First-principles data

With r2SCAN meta-GGA, we obtain for CoNi2Si6 (Immm) (-2% uniaxial strain along [010]) a DOS near E_F (about ±0.2 eV) of 0.128 states/eV per atom, an E_strained − E_unstrained of 2.206 meV/atom and a uniaxial tensile stress (negative in compression) of -3.125 GPa.

With AM05, we obtain for ordered Zr₀.₅Ti₀.₅Ni (Pm) a DOS near E_F (about ±0.2 eV) of 0.744 states/eV per atom and an average band velocity magnitude at E_F of 2.342 10⁵ m/s.

Calculations on a 2D sheet of titanium(III) chloride with WC yield a DOS near E_F (about ±0.2 eV) of 0.858 states/eV per atom, a spin polarization near E_F of 100 % and a largest local spin magnetic moment μ_spin of 0.774 μ_B.

With SCAN, we obtain for manganese monosilicide (F4̄3m) a DOS near E_F (about ±0.2 eV) of 0.301 states/eV per atom, an average band velocity magnitude at E_F of 7.512 10⁵ m/s, a spin polarization near E_F of 47.09 % and a largest local spin magnetic moment μ_spin of 3.414 μ_B. In experiments on MnSi (cubic B20, P213), the ordered moment is 0.4 μB (for Mn, helimagnetic ordered state).

With DFT-LDA, we obtain for ordered CdS₀.₅Se₀.₅ (Amm2) a DOS near E_F (about ±0.2 eV) of 0.081 states/eV per atom.

With r2SCAN meta-GGA, we obtain for a 2D sheet of TiSSe (+3% uniaxial strain in its plane, at right angles to a shortest lattice vector) a DOS near E_F (about ±0.2 eV) of 0.090 states/eV per atom, an E_strained − E_unstrained of 5.806 meV/atom and a uniaxial membrane stress (negative in compression) of 2.054 N/m.

Calculations on Hf₂Zr₂C₃N (R3m) with DFT (PBE) yield a DOS near E_F (about ±0.2 eV) of 0.157 states/eV per atom.

With LAK, we obtain for ZrNb₂N₃ (Immm) a DOS near E_F (about ±0.2 eV) of 0.372 states/eV per atom.

With DFT (PBEsol), we obtain for Au₄VO₄ (I4̄2m) (+1% uniaxial strain along [001]) a DOS near E_F (about ±0.2 eV) of 0.360 states/eV per atom, an E_strained − E_unstrained of 0.205 meV/atom and a uniaxial tensile stress (negative in compression) of 0.532 GPa.

With DFT (PBE), we obtain for ordered Hf₀.₂Zr₀.₈N (I4/m) (+2.4% biaxial strain in the (100) plane) a DOS near E_F (about ±0.2 eV) of 0.341 states/eV per atom, an E_strained − E_unstrained of 20.57 meV/atom and a half-trace of the in-plane stress tensor (compression negative) of 11.33 GPa.

With r2SCAN meta-GGA, we obtain for PtOS (P4/nmm) a DOS near E_F (about ±0.2 eV) of 0.539 states/eV per atom.

With DFT (PBE), we obtain for Cs₂TiWCl₆ (P3̄m1) a DOS near E_F (about ±0.2 eV) of 0.270 states/eV per atom.

With DFT-LDA, we obtain for L10 ZnPd (P4/mmm) a DOS near E_F (about ±0.2 eV) of 0.204 states/eV per atom and an average band velocity magnitude at E_F of 11.73 10⁵ m/s.

Calculations on BaZrPt₄ (F4̄3m) with DFT (PBE) (remark: doubtful) yield a DOS near E_F (about ±0.2 eV) of 0.426 states/eV per atom.

With LDA (VWN), we obtain for MnCo (P6̄m2) (+3% uniaxial strain along [0001]) a DOS near E_F (about ±0.2 eV) of 1.379 states/eV per atom and an average band velocity magnitude at E_F of 3.142 10⁵ m/s.

Calculations on Y₂PCl₃ (P4/mmm) (-4.5% biaxial strain in the (100) plane) with DFT (PBEsol) yield a DOS near E_F (about ±0.2 eV) of 0.218 states/eV per atom, an E_strained − E_unstrained of 69.36 meV/atom and a half-trace of the in-plane stress tensor (compression negative) of -10.26 GPa.

With rev-vdW-DF2, we obtain for Zr₂CSn MAX phase (P6₃/mmc) (-0.8% uniaxial strain along [11-20]) a DOS near E_F (about ±0.2 eV) of 0.400 states/eV per atom.

Calculations on Sr₂TiRuO₆ (P4/mmm) with DFT-LDA yield a DOS near E_F (about ±0.2 eV) of 0.392 states/eV per atom, a spin polarization near E_F of 16.01 % and a largest local spin magnetic moment μ_spin of 0.381 μ_B.

With DFT (PBE), we obtain for La₂WS₆ (R3̄) (at 3 GPa) (remark: doubtful) a DOS near E_F (about ±0.2 eV) of 0.193 states/eV per atom.

With DFT (PBEsol), we obtain for a 2D sheet of WZrSe₄ a DOS near E_F (about ±0.2 eV) of 0.504 states/eV per atom.

With DFT (PBE), we obtain for ZrCo₃B₂ (P6/mmm) a DOS near E_F (about ±0.2 eV) of 0.521 states/eV per atom.

With DFT (PBE), we obtain for H-phase Ti₂AlN (-0.8% biaxial strain in the (0001) plane) a DOS near E_F (about ±0.2 eV) of 0.472 states/eV per atom, an E_strained − E_unstrained of 1.792 meV/atom and a half-trace of the in-plane stress tensor (compression negative) of -2.652 GPa.

Calculations on TiMoSe2Te2 (P-6m2) (on the lattice of WMoSe2Te2) with LAK yield a DOS near E_F (about ±0.2 eV) of 0.436 states/eV per atom.

Calculations on IrCuAl (C2/m) (at 2 GPa) with r2SCAN meta-GGA yield a DOS near E_F (about ±0.2 eV) of 0.483 states/eV per atom.